Computed values

ScBiSe₃ [P2₁/m]
functional: PBEsol
remark: doubtful
static dielectric constant ε_0: 31.7

Sc₃InAlN₅ [R3m]
functional: PET-MAD-S 1.6 (machine-learned potential)
C44: 124.2 GPa
Poisson's ratio (Voigt–Reuss–Hill average): 0.231
longitudinal wave velocity of the polycrystalline aggregate: 8.628 km s⁻¹
isotropic aggregate V_S: 5.101 km s⁻¹
Θ_D (elastic): 758.0 K

W2MoRh [R-3m]
functional: MACE-MPA-0 (machine-learned potential)
C11: 248.9 GPa
C12: 248.3 GPa
C13: 184.9 GPa
C33: 397.6 GPa
C44: -108.4 GPa

CaAg₂Sn₂ [I4/mmm]
functional: PET-OMat-S (machine-learned potential)
atomic volume: 25.3 Å^3/atom

Cu₆InGe [P4/mmm]
functional: HSE06
atomic volume: 13.5 Å^3/atom

CrPt2 [Cmcm]
functional: SevenNet-0 (machine-learned potential)
incompressibility: 219 GPa

CdO [P42/mmc]
functional: r2SCAN
remark: doubtful
calculated density: 6.587 g/cm3
experimental value: CdO (Fm-3m): density 8.15 g/cm³ (293 K, crystalline)

MgLa₂TiO₆ [R3̄]
functional: PBEsol
computed direct band gap: 3.318 eV

KHBr₂ [I4/mcm], +1.5% shear strain between [001] and [100]
functional: G0W0+BSE
refractive index at 589 nm including excitonic effects: 1.772

MgAl₂O₄ spinel, -1.5% biaxial strain in the (110) plane, other dimensions held
functional: HSE06
computed direct band gap: 7.468 eV
harmonic mean of the directional hole effective masses: 1.980 m0
strain energy E_s: 7.100 meV atom⁻¹
half-trace of the in-plane stress tensor (compression negative): -7.859 GPa

zinc-blende CdS [F-43m], +1.5% shear strain between [110] and [001]
functional: PET-OMAD-S (machine-learned potential)
strain energy E_s: 0.440 meV atom⁻¹
shearing stress: 0.377 GPa

Mg₃Zn₃Se₅Te [P3m1]
functional: PBEsol
electron band mass: 0.13 m0

HfSiSe [P4/nmm]
functional: HSE06
computed energy gap: 0.00 eV

hexagonal InGaO₃ [P6₃/mmc], +3.38% shear strain between [11-20] and [0001]
functional: GW (G₀W₀@r²SCAN)
computed direct band gap: 3.549 eV
experimental value: unstrained InGaO3 (β-Ga2O3 type, C2/m): band gap 3.3 eV (approximate)

AgPS [Pnma]
functional: HSE06
distance from phosphorus to the furthest atom in its first coordination sphere: 2.443 Å

Cu₂CdSnSeTe₃ [Cm]
functional: r2SCAN
shortest bond length from Te to its first coordination sphere: 2.576 Å
distance from tellurium to the furthest atom in its first coordination sphere: 2.844 Å

Pd₅AuCd₂ [I4/mmm]
functional: r2SCAN
DOS near E_F (about ±0.2 eV): 0.597 states/eV per atom

Ta2MoSe2Te4 [P3m1]
functional: OFR2
remark: doubtful: it includes the strain energy of another functional's geometry
heat of formation: -0.42 eV atom⁻¹

La₄AsPTe₂ [Pmm2], -3% biaxial strain in the (001) plane
functional: EV93
computed energy gap: 0.00 eV

Mg₂TiHg [P4/mmm]
functional: SG4
incompressibility: 74 GPa

Nb₈Sn₃AuC₄ [Imm2], at 3 GPa
functional: PET-OMAD-S (machine-learned potential)
atomic volume: 15.0 Å^3/atom

TiNbCo₂Cu [Ama2]
functional: r2SCAN
unit-cell edge length a: 5.855 Å
b lattice parameter: 9.586 Å
unit cell dimension c: 9.568 Å
calculated density: 7.971 g/cm3
average nearest-neighbour interatomic distance: 2.433 Å

La₂NiCu [Fm3̄m]
functional: r2SCAN
heat of formation: -0.15 eV atom⁻¹

CI₃F₃Si [C2/m], at 4.5 GPa
functional: HSE06+D3
unit-cell edge length a: 11.85 Å
b lattice parameter: 9.639 Å
unit cell dimension c: 6.369 Å
calculated density: 4.413 g/cm3
average nearest-neighbour interatomic distance: 1.806 Å
shortest bond length from I to its first coordination sphere: 2.372 Å

MgSi₂O₅ [Cmcm]
functional: PBEsol
harmonic mean of the directional hole effective masses: 2.578 m0

MgNi₄Ga₃ [R3̄m]
functional: vdW-DF-cx
remark: doubtful: it includes the strain energy of another functional's geometry
heat of formation: -0.35 eV atom⁻¹

PtV₂Se₆ [C2/m], spins ferromagnetic
functional: r²SCAN+D3(BJ)
unit-cell edge length a: 13.03 Å
b lattice parameter: 3.496 Å
unit cell dimension c: 8.426 Å
calculated density: 6.878 g/cm3
average nearest-neighbour interatomic distance: 2.471 Å
conventional unit-cell parameter β: 104.1 degrees

MnNi₅Ga₆ [Immm], +2% biaxial strain in the (001) plane, other dimensions held
functional: r2SCAN
remark: not the ground state; doubtful: it relaxed to a cell whose proportions differ from the given one's by over 8%
DOS near E_F (about ±0.4 eV): 0.459 states/eV per atom
electron spin polarization in an energy window around E_F: -13.45 %
largest local spin magnetic moment μ_spin: 3.639 μB
strain energy E_s: 9.592 meV atom⁻¹
half-trace of the in-plane stress tensor (compression negative): 5.803 GPa

Ti₅W [P6/mmm]
functional: HSE06
computed energy gap: 0.00 eV

C₄N₅S₃ [P1̄]
functional: r²SCAN+D3(BJ)-ATM+SOC
DOS near E_F (about ±0.4 eV): 0.182 states/eV per atom

CdHgGe₂P₃As [P1]
functional: PET-OMat-S (machine-learned potential)
remark: without LO-TO splitting
highest-frequency Γ mode without LO–TO splitting: 352 cm^-1

C3H5AuClN [P21/m], at 2 GPa
functional: HSE06+D3(BJ)
computed energy gap: 4.19 eV